First-principles data

## MgZn$_3$Se$_4$ [P$\bar{4}$3m, cubic], substitutional scandium on the zinc site (Sc$_{Zn}$), an ordered alloy
HSE06 results
distance from the Sc atom to its nearest neighbour, Se (charge +1): 2.55 Å
displacement of the Sc atom from the lattice site (charge +1): 0.01 Å

## MgZn$_7$Se$_8$ [F$\bar{4}$3m, cubic], substitutional scandium on the zinc site (Sc$_{Zn}$), an ordered alloy, on the 4b site with 4 Se neighbours at a mean 2.47 Å
r2SCAN results
distance from the Sc atom to its nearest neighbour, Se (charge 0): 2.65 Å
displacement of the Sc atom from the lattice site (charge 0): 0.01 Å